crystal & case & theory & length of the newly formed H–N bond in the product [Å] & length of the newly formed W–O bond in the product [Å] \\
\hline
α-cristobalite SiO$_{2}$(101) with a single-silanol surface concentration of 4.9 × 10¹⁴ cm⁻² & reaction O-H* + W(NtBu)2(NMe2)2 → O-W(NtBu)(NHtBu)(NMe2)2* (addition across a double bond), computational cell spanning 1.63 nm^2 & r2SCAN+rVV10 & 1.02 & 2.08 \\